- Cl at the Cu Σ11 (113) symmetric tilt GB with [1-10] tilt axis (fcc), substituting for Cu 2.2 Å from the boundary plane, one solute atom per 0.85 nm²: DFT-r2SCAN (remark: this method missed its lab check) E_seg vs. substitutional solute in bulk Cu (E_seg < 0: segregation favored) -0.18 eV